Ag₉InSn₂ (space group P6̄m2, hexagonal), +3% (0001) biaxial strain
functional: DFT-PBEsol
remark: doubtful
strain energy E_s: 14.21 meV/atom

hcp ruthenium metal (space group P6₃/mmc, hexagonal), -1.6% (0001) biaxial strain
functional: EAM (force field)
strain energy E_s: 16.89 meV/atom
⟨σ_∥⟩ (tension positive): -13.14 GPa